{"formula": "Sr3V2O8", "sg": "R-3m", "case": "-1.2% biaxial strain in the (0001) plane", "expt.": "unstrained Sr3V2O8 (rhombohedral, R-3m): optical gap = 3.85 eV (fundamental absorption boundary, optical absorption)", "xc": "DD-RSH-CAM", "computed minimum direct energy gap [eV]": 7.437}
{"formula": "AlAgSeTe", "sg": "Cc, No. 9", "xc": "DFT (PBEsol)", "conduction-band effective mass [mₑ]": 0.11}
{"formula": "intermetallic TiCuAl2", "sg": "R3m, No. 160", "xc": "r2SCAN meta-GGA", "DOS within ~0.2 eV of EF [states/eV per atom]": 0.381, "direction-averaged Drude plasma frequency [eV]": 3.718, "ab-plane unscreened plasma frequency [eV]": 4.389, "c-axis Drude plasma frequency [eV]": 1.716, "ρ × λ (directional average) [10⁻¹⁶ Ω m²]": 18.91, "in-plane ρ0 × λ (⊥ c) [10⁻¹⁶ Ω m²]": 13.79}
{"formula": "NiAs-type CuSn", "xc": "HSE06 hybrid DFT", "remark": "without LO-TO splitting", "highest phonon wavenumber at q = 0 (without LO–TO splitting) [1/cm]": 225}
{"formula": "Pb2MgGe2S5", "sg": "R3m, No. 160", "case": "lattice parameters set to MgPb2Sn2S5 values", "xc": "GW (G0W0 from PBEsol)", "computed bandgap [eV]": 0.94}
{"formula": "Tl3ClBr2", "sg": "P-3m1, No. 164", "xc": "HSE06 hybrid DFT", "computed minimum direct energy gap [eV]": 3.067}
{"formula": "scandium silver telluride (ScAgTe2)", "sg": "P-421m, No. 113", "xc": "r2SCAN meta-GGA", "computed bandgap [eV]": 0.59}
{"formula": "VO4", "sg": "C2/c", "xc": "GW (G0W0 from HSE06)", "computed bandgap [eV]": 3.43}
{"formula": "scandium aluminum nitride (ScAlN2)", "sg": "P4/nmm, No. 129", "xc": "r2SCAN meta-GGA", "volume per atom [Å³/atom]": 10.0}
{"formula": "CaB2S4", "sg": "Cccm, No. 66", "xc": "N12", "conduction-band effective mass [mₑ]": 0.63}
{"formula": "potassium sodium indium bromide (K2NaInBr4)", "sg": "P2/m, No. 10", "xc": "DFT (PBEsol)", "static k value": 9.3}
{"formula": "GaB3As4", "sg": "R3m", "case": "at 10 GPa", "xc": "DFT (PBEsol)", "remark": "without LO-TO splitting", "highest phonon wavenumber at q = 0 (without LO–TO splitting) [1/cm]": 720}
{"formula": "LuSbO4", "sg": "I41/a, No. 88", "xc": "HISS", "remark": "doubtful: the cell is unstable against strain in DFT", "single-crystal elastic constant C44 [GPa]": 42.65, "VRH Poisson's ratio": 0.357, "longitudinal wave speed cL in a polycrystal [km s⁻¹]": 5.229, "polycrystalline transverse sound velocity [km s⁻¹]": 2.465, "θD from elastic constants [K]": 361.1}
{"formula": "cesium barium iridium hydride (CsBaIrH6)", "sg": "F-43m, No. 216", "xc": "HSE06 hybrid DFT", "remark": "doubtful", "conduction-band effective mass [mₑ]": 1.17}
{"formula": "intermetallic BeOsPb", "sg": "I4mm, No. 107", "xc": "r2SCAN meta-GGA", "enthalpy of formation [eV per atom]": 0.33}
{"formula": "Ta3C2P", "sg": "P63/mmc, No. 194", "xc": "revTPSS", "volume per atom [Å³/atom]": 12.5}